DFT results

We ran DFT-LDA on polar o-ZrO2 co-doped on the cation sublattice with La (6.25%) and W (3.12%) (stress-free, one quasi-random Zr29La2WO64 cell, uniform polarization reversal with oxygen crossing the cation planes, through Pbcm) (remark: not checked against measurements) and found that its polarization reversal barrier is 123.4 meV per formula unit, its ΔE between final and initial polarization states, E_final − E_initial, with dopants kept on their original sites is 1.8 meV per formula unit and its spontaneous polarisation along c, taken as half the switched charge is 66.9 μC/cm2.
We ran PBEsol on r2SCAN geometries on Sn_W in a-Ni55W45 (mean over sites) (remark: not checked against measurements; a learned potential made the glass; only 1 site gave a value; sites were chosen for an easy hop of the host's atom) and found that its solute–vacancy binding energy for an adjacent W vacancy (positive = attraction) is 0.60 eV and its Em into a neighbouring V_W is 0.19 eV.
We ran r2SCAN meta-GGA on a Ga atom (bonded to 4 O; 3.76 Å from the defect) at interstitial H (charge +1; as a hydroxyl; nearest metals Zn at 2.4 Å, Ga at 2.5 Å, Zn at 2.6 Å, Ga at 2.6 Å and Zn at 2.8 Å) in gallium zinc oxide (amorphous, 1 Ga per 5 Zn) (remark: not checked against measurements; a learned potential made the glass; without the cell's charged background, about 0.2 eV higher per unit of positive charge; with the core hole its sign may differ) and found that its Ga 1s XPS binding energy shift (initial-state approximation) referenced to the mean of all Ga sites in the defect-free film is 0.29 eV and its Ga 1s binding energy shift in the initial-state approximation, relative to the same atom without the defect is 0.08 eV.
When a Ge vacancy near the interface of SiO2 on relaxed Si0.25Ge0.75(001) (2.1 Å into the Si0.25Ge0.75 from interface 2, at a site bonded to 2 Ge + 2 Si) is calculated with HISS (remark: one site in one model; shallow levels aren't counted; the carrier is trapped on other atoms nearby), the stable charge state at the VBM of Si0.25Ge0.75 is 0.00 e and the most stable defect charge when the Fermi energy is at the bottom of the Si0.25Ge0.75 conduction band is -2 e.
We ran r2SCAN meta-GGA on an In atom (bonded to 6 O; 2.91 Å from the defect) (the higher in coupling of 2 such) at interstitial H (charge +1; as a hydroxyl; nearest metals Ga at 2.4 Å, In at 2.6 Å, Ga at 2.6 Å, In at 2.9 Å and In at 2.9 Å) in amorphous In-Ga-Zn oxide (In:Ga:Zn = 3:1:1) (remark: such values missed their lab check, which had only other elements; a learned potential made the glass) and found that its C_Q(¹¹⁵In) is -189 MHz and its EFG tensor asymmetry is 0.46.
We ran HSE06 hybrid DFT on Co on Sn's site in rutile SnO2 [P42/mnm] (charge 0, spin 1/2, about D2h symmetry, nucleus: Sn with 6 O at 2.04 to 2.11 Å, 3.66 Å from the atom with the most spin, mean of 4 alike) (remark: the isotropic part lacks core polarization) and found that its smallest-magnitude ¹¹⁹Sn A-tensor principal component is -23.1 MHz, its A(¹¹⁹Sn) principal value (middle in magnitude) is -24.8 MHz and its A(¹¹⁹Sn) principal value (largest in magnitude) is -25.6 MHz.
When the reaction SiH3Cl* → SiH2Cl* + H* on Si-terminated MnP-type RhSi(011) (axes b < a < c) precovered with 8.8 Cl per nm² (1.58 nm² cell) is calculated with rev-vdW-DF2 (remark: this method missed its lab check on clean surfaces' barriers), the forward barrier Ea,fwd, referenced to the adsorbed reactant is 0.56 eV and the ETS relative to the gas-phase reactant is 0.29 eV.
When SiH2I adsorbed on the Si-terminated C54-TiSi2(111) surface precovered with 8.8 Si atoms/nm² (1.36 nm² cell) is calculated with rev-vdW-DF2, the shortest adsorbate-surface Si-Si bond length is 2.33 Å, the internal Si-H bond length of the adsorbate is 1.49 Å and the internal Si-I bond length of the adsorbate is 2.47 Å.
We ran HSE06 on r2SCAN geometries on a Zn atom (bonded to 4 O at 1.91 to 2.01 Å) in gallium zinc oxide (amorphous, 1 Ga per 1 Zn) (defect-free, quenched sample 7) (remark: such values missed their lab check; a learned potential made the glass) and found that its QCC C_Q for Zn-67 is 19.2 MHz.
We ran r2SCAN+rVV10 on a substitutional Mo impurity at the Ge site in ordered GeSe0.75S0.25 [#2] (an ordered alloy, on the 2i site with 1 S + 2 Se neighbours at a mean 2.53 Å) and found that its Bader charge of the Mo atom in charge state +1 is 1.16 e, its Bader charge of the Mo atom in charge state 0 is 0.98 e, its Bader charge of the Mo atom in charge state -1 is 0.83 e and its Bader charge of the Mo atom in charge state -2 is 0.70 e.
We ran r2SCAN on r2SCAN+rVV10 geometries on a surface Hf atom (bonded to 4 O and 4 F; 2.4 Å below the adsorbate-free surface's top heavy atom) beside reacted AlHMe2 (split into CH3Al (on F) and CH4 (with no bond to the surface)) on fluorinated monoclinic HfO2(-111) surface (18.3 F/nm²) (coverage 0.76 per nm²) (remark: the surface is metastable, as it has a lower form; other products may be lower; less sure, as electrons probably drifted into a level that the hole pulls down) and found that its Bader atomic charge q(Hf) in the core-hole final state, hole charge counted is 2.22 e.
We ran RPBE//rev-vdW-DF2 on the reaction Pt(CH3)3Cp(g) + 8 N2H4(g) → Pt(s) + 8 HCN(g) + 7 H2(g) + 8 NH3(g) (remark: this method missed its lab check, putting depositions too far uphill) and found that its electronic reaction energy ΔEr is -0.58 eV, its Gibbs free energy of reaction at 200 °C and 1 bar partial pressure of each gas is -12.22 eV, its Gibbs free energy of reaction at 300 °C and 1 bar partial pressure of each gas is -14.17 eV and its Gibbs free energy of reaction at 400 °C and 1 bar partial pressure of each gas is -16.15 eV.
When an O atom (bonded to 2 In and 2 Ga; 3.75 Å from the defect) at interstitial H (charge +1; as a hydroxyl; nearest metals In at 2.5 Å, In at 2.7 Å, Ga at 2.7 Å, In at 2.7 Å and In at 2.9 Å) in amorphous In-Ga oxide (In:Ga = 2:1) is calculated with LAK on r2SCAN geometries (remark: such values missed their lab check; a learned potential made the glass), the ¹⁷O C_Q is 1.39 MHz.
We ran DD-PBE0 on HSE06 geometries on a pair made of a substitutional Zn impurity at the Ga site and antisite Ga on the As sublattice in zinc-blende gallium(III) arsenide [#216] (charge 0, spin 1/2, about Cs symmetry, nucleus: Ga with 1 Ga at 2.40 Å and 3 As at 2.44 to 2.49 Å, 2.4 Å from the atom with the most spin) (remark: probably depends on the cell's size; rough, as it's sensitive to the k-mesh; the isotropic part lacks core polarization) and found that its Fermi contact term for ⁶⁹Ga is -56.1 MHz and its axial hyperfine coupling constant b of ⁶⁹Ga (with A∥ = a + 2b) is -0.88 MHz.
We ran PBEsol on HSE06 geometries on an N dangling bond (backed by two Si and one Ga) (charge +1; 1.3 Å into the amorphous Si3N4 from the interface at the metal face (0001) of Al0.25Ga0.75N; nearest its centre are N at 0.0 Å, Si at 1.7 Å and Si at 1.8 Å) in a stack of Si3N4 on polar Al0.25Ga0.75N surfaces (remark: atoms' shifts narrowly missed their lab check; one small model of the interface; includes a wider rearrangement of the stack) and found that its defect-induced initial-state N 1s core-level shift for one atom 3.2 Å from the defect center is 0.62 eV, its defect-induced initial-state Al 2p core-level shift for one atom 3.4 Å from the defect center is 0.10 eV, its defect-induced initial-state Si 2p core-level shift for one atom 3.5 Å from the defect center is 0.14 eV and its defect-induced initial-state N 1s core-level shift for one atom 3.5 Å from the defect center is 0.40 eV.
We ran DD-PBE0 on HSE06 geometries on Co on Ge's site in diamond-cubic Ge [Fd-3m] (at the measured lattice, charge -1, spin 1, about C3v symmetry, nucleus: Ge with 1 Co at 2.39 Å and 3 Ge at 2.44 to 2.46 Å, 2.39 Å from the atom with the most spin) (remark: a mean over unlike nuclei or directions; sensitive to the k-mesh; rough, as it's sensitive to the k-mesh; the isotropic part lacks core polarization) and found that its a_iso(⁷³Ge) is 4.19 MHz and its ⁷³Ge dipolar hyperfine constant T (A∥ = a_iso + 2T) is 2.15 MHz.